First-principles data

formula  symmetry  method  magnetic moment [μB per atom]
rhombohedral O6 Sn3 W1  R-3  r2SCAN meta-GGA  0.00